Calculated properties

Calculations on Fe7Ni2 (space group P-3m1) with BEEF-vdW (remark: doubtful: it includes the strain energy of another functional's geometry) yield a formation energy of 0.04 eV per atom. Calculations on BiGaTe3 (space group R3m) with MS-PBEl yield a formation energy of 0.01 eV per atom. Calculations on PtLi7 (space group Fm-3m) ((001)-plane biaxial strain: +2%) with MS-B86bl yield a volume of 15.8 Å³ per atom. With HISS+SOC, we obtain for Ag2NiAu (space group P4/mmm) (at 1.5 GPa) (remark: doubtful: the average over energy may be far from the value at the Fermi level itself, and can even change the other way) a density of states within about 0.2 eV of the Fermi level of 0.297 states/eV per atom. With HSE06+D3(BJ), we obtain for Ga2Al3B3P8 (space group P-6m2) a calculated band gap of 0.00 eV. Calculations on MgZrIrCo (space group P4/nmm) with r²SCAN yield a net magnetic moment of 0.14 μB per atom. With r²SCAN, we obtain for ordered In0.5Ga0.5TaO4 (space group Cm) a formation energy of -2.63 eV per atom. With r²SCAN, we obtain for ordered SrAu5Al0.5Ga0.5 (space group P-4m2) (-2% uniaxial strain parallel to [001]) (remark: doubtful) an energy relative to the unstrained cell of 3.696 meV/atom. With r²SCAN+rVV10, we obtain for V2Pd3Pt3 (space group Fmmm) a formation energy of -0.42 eV per atom. With GGA-PBEsol, we obtain for MgSc2Se4 (space group P-42m) a static dielectric constant of 8.9. Calculations on C6H6N2OS2 (space group P21) with LDA yield a hole mass (harmonic mean over directions) of 3.936 m_e. Calculations on SrIr2In9 (space group P6/mmm) ((11-20)-plane biaxial strain: -2.4%) with r²SCAN yield a strain normal to the (11-20) plane of 2.212 %.